gas-phase addition MoO2(acac)2 + HCl → MoO(acac)2(OH)Cl, acac: acetylacetonate
functional: ωB97X-D3(BJ)
activation entropy at 298 K and 1 bar relative to the separated reactants on the singlet surface: -165.2 J/(mol K)
zero-point energy of the singlet transition state relative to the separated reactants: 11.1 kJ mol⁻¹